DFT results

perovskite SrTiO3 with 1 Bi for Sr and 1 Sc for Ti in 8 formula units, one quasi-random cell, stress-free, space group R3, pseudocubic axes a ≤ b ≤ c | DFT (PBEsol) (remark: not checked against measurements; the cell is polar, so this may be a frozen ferroelectric's response; omits the quantum motion that keeps real SrTiO3 non-polar; includes local shifts around the defects) | formal-charge ionic polarization: 26.5 μC/cm2
anatase TiO2 with 1 Ga for Ti and 1 V for Ti in 16 formula units, lowest arrangement found, stress-free, space group P1, the ideal anatase cell's axes a ≤ b | DFT-LDA (remark: not checked against measurements; the cell is polar, so this may be a frozen ferroelectric's response; includes local shifts around the defects) | formal-charge ionic polarization: 3.9 μC/cm2
perovskite SrTiO₃ with 6 Sr replaced by Ba and 6 Ti by Zr in a supercell of 8 formula units, monoclinic Cm, one special quasirandom structure, stress-free, pseudocubic axes a ≤ b ≤ c | DFT-LDA (remark: not checked against measurements; the cell is polar, so this may be a frozen ferroelectric's response; omits the quantum motion that keeps real SrTiO3 non-polar; includes local shifts around the defects) | formal-charge ionic polarization: 7.8 μC/cm2
perovskite KTaO3 with 1 Nb for Ta in 8 formula units, stress-free, space group R3m, pseudocubic axes a ≤ b ≤ c | r²SCAN+rVV10 (remark: not checked against measurements; functionals disagree on whether it's polar; the soft mode is very sensitive to the pseudopotentials; the cell is polar, so this may be a frozen ferroelectric's response; includes local shifts around the defects) | formal-charge ionic polarization: 4.0 μC/cm2